r2SCAN gives Pt2PdAl (space group P4/mbm) a density of states within about 0.4 eV of the Fermi level of 0.572 states/eV per atom.

SCAN+rVV10 predicts that an orthorhombic SrInP(100) slab (space group Pnma) (14.8 Å thick) has a work function of 4.09 eV.

HSE06 gives a tetragonal Ti2CrZn(110) slab (space group P4/mmm) (8.7 Å thick) a work function of 4.44 eV.

LDA gives a neutral I vacancy in TiI2O7 (space group Cmc21) (40-atom cell) a net spin moment of the cell of 1 μB and a largest spin moment on one atom of 0.388 μB.

HISS gives a sheet of PdSeO3 (space group C2/m) (1 layer) a mean electron mass of 0.76 m_e.

PBEsol gives trigonal LaAlWO6 (space group P312) a bulk modulus of 149 GPa.

PET-OMat-S (machine-learned potential) predicts that Cu2Al4AsPSe4 (space group C222) has an energy of formation of -0.59 eV/atom.

HSE06 predicts that alpha-PbO2-type GeO2 (space group Pbcn) has a calculated widest gap near the Fermi level of 4.064 eV and a calculated gap between filled and empty levels of 4.064 eV. As measured, GeO2 (rutile, P42/mnm) has a band gap of 4.68 eV.